| formula | case | theory | remark | trap energy E$_{T}$ − E$_{v}$ in In$_{0.5}$Ga$_{0.5}$As band-edge reference, vertical transition 0 → -1 [eV] | Franck-Condon relaxation energy in charge state -1 after the vertical transition from 0 [eV] | ΔQ (0/-1) [amu^½ Å] |
|---|---|---|---|---|---|---|
| missing As atom near the interface of an Al$_{2}$O$_{3}$ film on In$_{0.5}$Ga$_{0.5}$As(110) | 3.1 Å into the In0.5Ga0.5As from interface 1, the upper (110) face of In0.5Ga0.5As against Al2O3, at a site bonded to 2 Ga + 2 In | HSE06 | one site in one model; includes a wider rearrangement of the stack; not converged with the cell's size; this method missed its lab check; includes rebonding | 0.76 | 0.23 | 4.6 |